DFT results

r²SCAN+rVV10 run on CO on TiN(111) capped by 1 ML F in the N lattice sites of the next layer, intact molecule, surface coverage 1.08 nm^-2 (remark: an idealized termination; a bond of the surface opens) finished: shortest bond from adsorbate O to surface Ti = 2.14 angstrom, shortest bond from adsorbate C to surface Ti = 1.87 angstrom, largest C-O bond length change, adsorbed minus free molecule = 0.153 angstrom